DFT results

Formula & Space group & Case & Theory & Remark & ¹¹⁵In isotropic hyperfine constant [MHz] & ¹¹⁵In dipolar hyperfine coupling T (A∥ = A$_{iso}$ + 2T) [MHz] \\
\hline
bixbyite indium oxide & - & $\mathrm{Co_{In}}$ center, charge +1, spin 1/2, on the In site with 6 O at a mean 2.18 Å, about S6 symmetry, nucleus: In with 6 O at 2.17 to 2.21 Å, 5.07 Å from the atom with the most spin, mean of 6 alike & PBEsol on HSE06 geometries & the isotropic part lacks core polarization & -4.16 & 0.10 \\
monoclinic IGZO & P2/m & $\mathrm{Vac_{Zn}}$ center, Ga and Zn ordered in rows, charge +1, spin 1/2, about C1 symmetry, nucleus: In with 6 O at 2.09 to 2.37 Å, 2.37 Å from the atom with the most spin & r²SCAN on HSE06 geometries & the state is in doubt; the isotropic part lacks core polarization & -64.6 & 6.59 \\
zinc-blende InP & F-43m & vacancy of P, charge +2, spin 1/2, about C3v symmetry, nucleus: In with 4 P at 2.55 to 2.59 Å, 3.99 Å from the atom with the most spin, mean of 3 alike & PBEsol on HSE06 geometries & this charge is never the stable one; the isotropic part lacks core polarization & 17.4 & 1.93 \\